a short-circuited TiN(111)/Al₀.₈₆B₀.₁₄N(0001)/TiN(111) capacitor with a wurtzite film and N-terminated electrodes (thickness: 8 cation planes, alloy ordering: zigzag chains of the minority cation, electrodes: B1 TiN strained to the film, domain state: single) was studied in r²SCAN+rVV10 (remark: not checked against measurements; an electrode reconstructed; an interface reacted), where its film-center-to-bulk ratio of out-of-plane polarization equals 100 %. Within r²SCAN+rVV10, a short-circuited TiN(111)/Al₀.₆₇Sc₀.₃₃N(0001)/TiN(111) capacitor with a wurtzite film and Ti-terminated electrodes (8 cation planes thick, ordered alloy with zigzag chains of the rarer cation, rock-salt TiN strained to fit the film, abrupt single-domain model, with Sc in place of all the outermost cations at its top interface, polarized away from the top interface) (remark: not checked against measurements; the electrode is strained by up to 5.6%; carriers spilled into the film in r2SCAN+rVV10, so barriers and fields reflect a pinned band edge, not the interface) is found to have a film-center-to-bulk ratio of out-of-plane polarization of 112 %.